| Crystal | Symmetry | Theory | Remark | Result |
|---|---|---|---|---|
| Gd3GaO6 (gadolinium gallium oxide) | #36 | r²SCAN | the magnetic order is undecided | net magnetic moment μ 0.00 μ_B/atom |
| chalcopyrite CaGeN2(110) slab | - | r²SCAN | - | E_vac − E_VBM 4.59 eV |
| Mn3PaO6 (manganese protactinium oxide) | #1 | HSE06 | - | V/N 12.4 Å^3/atom |
| SmNbO4 | C2/c | r²SCAN | 4f moments left out | net magnetic moment μ 0.00 μ_B/atom |